First-principles data

With PET-OMAD-S (machine-learned potential), we obtain for delafossite copper(I) gallium oxide (biaxial ε∥ = +1%, (0001) plane) an average κL at 300 K of 13.98 W/m·K, a lattice thermal conductivity κ⊥ (normal to c) at 300 K of 10.55 W/m·K, a lattice thermal conductivity κL along c at 300 K of 20.85 W/m·K and an isotropic average of the lattice thermal conductivity tensor at 300 K in the absence of isotopic disorder of 14.17 W/m·K.

Calculations on Ti2RuAl (P4/mmm, #123) with DFT (r2SCAN) yield a D(E) averaged from about 0.2 eV below to about 0.2 eV above EF of 0.874 states/eV per atom, a Fermi velocity averaged over the Fermi surface of 2.401 10⁵ m/s, a Hill shear modulus of 60.69 GPa, a Young's modulus (Voigt–Reuss–Hill average) of 162.0 GPa, an elastic stiffness coefficient c11 of 239.0 GPa and an elastic stiffness coefficient c12 of 118.0 GPa.

With DFT (r2SCAN), we obtain for HfNbC2 (P-3m1) an E_form of -0.46 eV per atom.

Calculations on CuAu-ordered InGaSb2 (P-4m2) with DFT (PBE) yield a Hill shear modulus of 22.38 GPa, a Young's modulus (Voigt–Reuss–Hill average) of 56.79 GPa, a ΔH_mix relative to GaSb (F-43m) and InSb (F-43m) of 14.14 meV/atom, a polycrystalline Poisson's ratio ν (Hill average) of 0.269, a longitudinal sound velocity vl (polycrystalline) of 3.628 km s⁻¹ and a polycrystalline shear wave velocity of 2.040 km s⁻¹.

With PET-OMat-S (machine-learned potential), we obtain for rock-salt hafnium mononitride (Fm-3m, #225) (remark: without LO-TO splitting) a highest phonon wavenumber at q = 0 (without LO–TO splitting) of 474 cm-1.

Calculations on NbMo2 (I4/mmm, #139) with DFT (PBEsol) yield a volumetric mass density of 9.854 g/cm³, an average nearest-neighbor distance ⟨dNN⟩ of 2.730 angstrom, an a of 3.169 angstrom, a unit-cell parameter c of 9.560 angstrom and a mean distance d_avg of the 8 nearest atoms from the Mo site of 2.740 angstrom.

Calculations on NaAsCO (R3m, #160) with vdW-DF-C09 (remark: doubtful: it relaxed to a cell whose proportions differ from the given one's by over 8%) yield a calculated minimum direct band gap of 3.263 eV.

Calculations on BeZnSeTe (R3m, #160) with PET-OMAD-S (machine-learned potential) yield a V/N of 22.2 A^3/atom.